Computed values

Q: What does rev-vdW-DF2 give for the reaction TaH3(Cp)* → TaH3* + (Cp)* on Si-terminated TaSi2(10-12) (remark: this method puts whole depositions too far uphill; the surface itself rearranges)?
A: The reaction energy with each species adsorbed separately is 1.46 eV.

Task: estimate the rev-vdW-DF2//r2SCAN+rVV10 result for the reaction [C4H9S]* + HfCp(NMe2)3 → NMe2* + [C4H9S]Hf(C5H5)(NMe2)2* (HfCp(NMe2)3 = (cyclopentadienyl)tris(dimethylamido)hafnium) at a full inhibitor layer of diethyl sulfide (bound by Et2S → C4H9S* + ½ H2; 2.7 per nm²) on bare Cu(111) slab (supercell area of 1.48 nm²) (remark: not checked against measurements).
Answer: ΔE$_{rxn}$ (separated reactants → adsorbed products) 1.12 eV

Q: What does r2SCAN+rVV10 give for the reaction [C2H5O]* + MoCl5 → Cl* + [C2H5O]MoCl4 at a full inhibitor layer of ethanol (bound by EtOH + OH* → C2H5O* + H2O; 3.4 per nm²) on model native oxide of Mo: a-MoO$_3$, 4.1 OH nm⁻² (supercell area of 1.46 nm²) (remark: not checked against measurements; in the adsorbed product the ligand only bridges to the surface; one patch of a glass that a learned potential made)?
A: The ΔE$_{rxn}$ (separated reactants → adsorbed products) is -1.07 eV.

Task: estimate the rev-vdW-DF2 result for the reaction H2* + O* → OH* + H* on Mo/Si-terminated tetragonal MoSi2(110) (remark: not checked against measurements).
Answer: reaction energy with each species adsorbed separately 0.53 eV

Q: What does optB88-vdW//rev-vdW-DF2 give for the formation of Ti(CH$_3$CH(CH$_2$)CH$_3$)Br$_3$* and Al(CH$_3$CH(CH$_2$)CH$_3$)2Br* from TiBr$_3$* and Al(CH$_3$CH(CH$_2$)CH$_3$)3Br* on the Al-terminated (110) facet of Al$_3$Ti (remark: this method puts whole depositions too far uphill; the program warned about an electronic state)?
A: The reaction energy with each species adsorbed separately is -0.25 eV.

Q: What does rev-vdW-DF2//r2SCAN+rVV10 give for the reaction O-H* + Hf(OtBu)4 → O-Hf(OtBu)3* + tBuOH (Hf(OtBu)4 = tetrakis(tert-butoxo)hafnium) on OH/NH-covered β-Si$_3$N$_4$(0001), with 6.0 OH nm⁻² and 6.0 NH nm⁻² (supercell area of 1.50 nm²) (remark: not checked against measurements; the slab has a lower form)?
A: The ΔE$_{rxn}$ (separated reactants → adsorbed products) is -1.27 eV, the E(separated products) − E(separated reactants) is -0.78 eV and the desorption energy of the gaseous by-product is 0.49 eV.

Q: What does HSE06-D3(BJ)//r2SCAN+rVV10 give for the reaction nPrCOOH → C4H7O2* + H* (by O-H scission; nPrCOOH = butanoic acid) on OH-terminated amorphous Al$_2$O$_3$ (7.2 OH nm⁻²) (supercell area of 1.11 nm²) (remark: not checked against measurements; one patch of a glass that a learned potential made; the slab has a lower form)?
A: The reaction energy from the separated reactants to the adsorbed products, with the surface annealed is -1.48 eV.

Q: What does optB88-vdW//rev-vdW-DF2 give for the elementary step SiHCl$_3$* + * → SiCl$_3$* + H* on CoSi$_2$(111) with Si termination (remark: not checked against measurements)?
A: The reaction energy with each species adsorbed separately is -0.86 eV.

Q: What does RPBE//rev-vdW-DF2 give for the decomposition of adsorbed cyclo[C(CH$_2$)CHCHCHCH] to adsorbed cyclo[C(CH)CHCHCHCH] and adsorbed H on Si-terminated PtSi(011) (cell axes b < a < c) (remark: not checked against measurements)?
A: The reaction energy with each species adsorbed separately is 0.42 eV.

Q: What does RPBE//rev-vdW-DF2 give for the reaction RhH* + H* → Rh* + H2* on Si-terminated MnP-type RhSi(011) (axes b < a < c) (remark: this method puts whole depositions too far uphill)?
A: The reaction energy with each species adsorbed separately is 0.53 eV.

Task: estimate the r2SCAN+rVV10//rev-vdW-DF2 result for the elementary step MoO$_2$I$_2$* + * → MoOI$_2$* + O* on Mo$_3$Si(110) with Si termination (remark: this method puts whole depositions too far uphill).
Answer: reaction energy with each species adsorbed separately 0.11 eV

Task: estimate the r2SCAN+rVV10//rev-vdW-DF2 result for CHCHC* dissociation into CHC* and CH* on Ir(211) (remark: not checked against measurements).
Answer: reaction energy with each species adsorbed separately -0.22 eV

Task: estimate the RPBE//rev-vdW-DF2 result for the Langmuir–Hinshelwood step cyclo[C(CHCH)CH(O)CHCHCHCH](a) + O(a) → cyclo[C(CHC)CH(O)CHCHCHCH](a) + OH(a) over Ru(10-15) (remark: not checked against measurements).
Answer: reaction energy with each species adsorbed separately -0.49 eV

Q: What does RPBE//rev-vdW-DF2 give for the reaction Ti(C6H6)* → Ti* + C6H6* on Si-terminated C49-TiSi2(021) (axes a < c < b) (remark: this method puts whole depositions too far uphill)?
A: The reaction energy with each species adsorbed separately is 1.28 eV.

Task: estimate the optB88-vdW//rev-vdW-DF2 result for the reaction CCHCO* → CHC* + CO* on Rh(111) (remark: not checked against measurements).
Answer: reaction energy with each species adsorbed separately -0.57 eV

Q: What does rev-vdW-DF2 on r2SCAN+rVV10 geometries give for the reaction In-O + HF → In-F + H-O of one molecule with one In-O bond in non-crystalline In$_2$O$_3$ (minimum from a search over such bonds) (remark: the same calculation in r2SCAN+rVV10 missed its lab check on reaction energies; a learned potential made the glass; the search is unsure in glasses with a metal; the attacked bond doesn't fully break)?
A: The energy of reaction from the separated gas molecule and glass, negative when energetically favored is -1.06 eV.

Task: estimate the optB88-vdW//rev-vdW-DF2 result for the elementary step MoOF* + * → MoO* + F* on Mo(110) (remark: this method puts whole depositions too far uphill).
Answer: reaction energy with each species adsorbed separately 0.50 eV

Task: estimate the rev-vdW-DF2//r2SCAN+rVV10 result for the reaction O-H* + O-Hf(NMe2)3* → (O)2Hf(NMe2)2* + HNMe2 (later ligand exchange; following O-H* + Hf(NMe2)4 → O-Hf(NMe2)3* + HNMe2; the grafted Hf is bonded to one O and two OH of the surface) on hydroxylated hexagonal La2O3(0001), with 10.0 OH per nm² (1.20 nm² cell) (remark: not checked against measurements).
Answer: ΔE$_{rxn}$ (separated products) 0.06 eV, reaction energy with products still adsorbed -0.53 eV and desorption energy of the gaseous product 0.59 eV

Q: What does rev-vdW-DF2 give for the reaction RhF5* + AlH3F* → RhHF5* + AlH2F* on Al/Rh-terminated RhAl(110) (remark: this method puts whole depositions too far uphill; the surface itself rearranges)?
A: The reaction energy with each species adsorbed separately is 1.36 eV.

Task: estimate the r2SCAN+rVV10 result for the reaction O-H* + EtI → O-C2H5* + HI (EtI = iodoethane) on methylated amorphous SiO$_2$ with 2.8 Si-CH$_3$/nm² and 1.4 OH/nm² (model of SiOCH) (supercell area of 1.45 nm²) (remark: not checked against measurements; one patch of a glass that a learned potential made; the slab may have a lower form).
Answer: ΔE$_{rxn}$ (separated reactants → adsorbed products) -0.06 eV, E(separated products) − E(separated reactants) 0.25 eV and desorption energy of the gaseous by-product 0.30 eV

Q: What does optB88-vdW//r2SCAN+rVV10 give for the reaction Si(nBu)(OH)3 → Si(nBu)(OH)2* + OH* (Si(nBu)(OH)3 = butyltrihydroxysilane) on amorphous HfO2 with 6.7 OH per nm² (1.19 nm² cell) (remark: not checked against measurements; one patch of a glass that a learned potential made; other bonds change too)?
A: The ΔE$_{rxn}$ (separated reactants → adsorbed products) is -1.14 eV.

Q: What does optB88-vdW//r2SCAN+rVV10 give for the reaction N-H* + PH2(tBu) → N-PH(tBu)* + H2 (PH2(tBu) = (tert-butyl)phosphine) on amorphous Si$_2$N$_2$O surface model with NH$_2$, OH and NH groups at respective areal densities of 1.7, 3.4 and 3.4 nm⁻² (supercell area of 1.18 nm²) (remark: not checked against measurements; its edge-sharing tetrahedra may be unusually reactive; one patch of a glass that a learned potential made; the slab has a lower form)?
A: The E(separated products) − E(separated reactants) is -0.21 eV.

Task: estimate the r2SCAN+rVV10//rev-vdW-DF2 result for the reaction Al(N(CH3)2)3Cl* → Al(N(CH3)2)2Cl* + N(CH3)2* on Al-terminated γ-TiAl(110) (remark: this method puts whole depositions too far uphill; the slab's lower magnetic state isn't used).
Answer: reaction energy with each species adsorbed separately -0.56 eV

Q: What does optB88-vdW//rev-vdW-DF2 give for splitting of Al(C$_2$H$_5$)Cl* into AlCl* + C$_2$H$_5$* on the mixed aluminum/cobalt-terminated CoAl(110) surface (remark: this method puts whole depositions too far uphill)?
A: The reaction energy with each species adsorbed separately is -0.06 eV.